compound & space group & theory & mass per unit volume [g cm⁻³] & ΔE vs. competing phases [meV per atom] & cohesion energy [eV per atom] & density of states at the Fermi energy [per eV per atom] \\
\hline
Y4Pd3Ga16 & P4/mmm & r²SCAN & 7.09 & -4 & 3.83 & 0.22 \\